HSE06 predicts that monoclinic Sn6S2SeTe3 (C2/m) (remark: doubtful: it includes the strain energy of another functional's geometry) has a formation energy per atom of -0.29 eV atom⁻¹. HSE06 gives AlB2N2P (P3m1) (remark: doubtful: it includes the strain energy of another functional's geometry) a formation energy per atom of -0.66 eV atom⁻¹. HSE06 gives orthorhombic AuCd2 (Immm) (remark: doubtful: it includes the strain energy of another functional's geometry) a formation energy per atom of -0.12 eV atom⁻¹. LDA predicts that Al7As4Sb3 (R3) has a formation energy per atom of -0.34 eV atom⁻¹. SevenNet-0+D3(BJ) (machine-learned potential) predicts that monoclinic NaSnPO5 (C2/c) has a formation energy per atom of -2.14 eV atom⁻¹. LDA predicts that C13H17Cl2N5O2Pt (P-1) (remark: doubtful: it includes the strain energy of another functional's geometry) has a formation energy per atom of -0.31 eV atom⁻¹. PET-MAD-S 1.6 (machine-learned potential) gives ScInSe2 (P-3m1) a formation energy per atom of -1.34 eV atom⁻¹. r2SCAN+SOC predicts that orthorhombic YTiCu6 (Pmm2) (remark: doubtful: it includes the strain energy of another functional's geometry) has a formation energy per atom of -0.11 eV atom⁻¹.